DFT results

Formula & System & Functional & Remark & Harmonic vibrational wavenumber ν̃ [1/cm] \\
\hline
α-cristobalite SiO2(101) with 4.9 single silanols per nm² & band of the Si-O stretch of O bonded to Mo and Si (mixed with the Mo-O stretch of O bonded to Mo and Si; rock of CH3 bonded to C; one mode per cell) at the reacting site after the step O-MoCl4* + AlEt3 → O-MoEtCl3* + AlEt2Cl (earlier: MoCl5 binds at O-H and loses Cl as HCl), 1.6 nm² cell & r2SCAN+rVV10 & such values missed their lab check in r2SCAN+rVV10; the product may have lower forms & 946 \\